Computed values

compound & case & theory & shortest bond from adsorbate N to surface Pd [Å] \\
\hline
NH₃ adsorbate on the clean (111) surface of palladium & coverage 0.95 per nm², intact & RPBE & 2.21 \\